According to HSE06, a vacancy of Si next to interstitial O in diamond cubic Si (Fd-3m) (charge +1, spin 1/2, about C2v symmetry, nucleus: Si with 4 Si at 2.35 to 2.38 Å, 3.63 Å from the atom with the most spin, mean of 2 alike) (remark: the isotropic part lacks core polarization) has a ²⁹Si HFC A_xx (principal value of smallest magnitude) of -17.6 MHz, a middle principal silicon-29 HFC value by magnitude of -19.1 MHz and a ²⁹Si HF tensor principal value A_ii (largest in magnitude) of -23.6 MHz.